*PH3 → *PH2 + *H on the Ni/Si-terminated NiSi(111) facet by r2SCAN+rVV10//rev-vdW-DF2 (remark: the same calculation in rev-vdW-DF2 missed its lab check) → forward barrier Ea,fwd, referenced to the adsorbed reactant 0.32 eV, transition-state energy referenced to the vapor-phase reactant -0.64 eV
Si(001)/Si2N2O system, Si dangling bond (backed by three Si, a centre of the Pb family) near the interface, 0.8 Å into the Si from interface 1, total charge 0, reaction: Si-H → H in one of that atom's back bonds by HSE06 hybrid DFT (remark: one path at one site in one model; this method missed its lab check) → Ea (forward) 1.75 eV